Calculated properties

When AuCrSe2 (space group R-3m) is calculated with r2SCAN, the Neel temperature is 107 K, the magnetic ordering temperature in the mean-field approximation is 194 K, the paramagnetic Curie temperature θ_p is 168 K, the magnon energy bandwidth is 52 meV and the maximum magnon propagation speed is 2.5 km s⁻¹.
When Li4MnFe3O8 (space group C2/m) is calculated with r2SCAN+U (remark: Some of its fitted couplings may be false, so none of these values can be relied on), the Neel temperature is 84 K, the magnetic ordering temperature in the mean-field approximation is 182 K, the paramagnetic Curie temperature θ_p is -23 K, the magnon energy bandwidth is 34 meV, the maximum magnon propagation speed is 1.3 km s⁻¹ and the lowest spin-wave speed c_min is 0.54 km s⁻¹.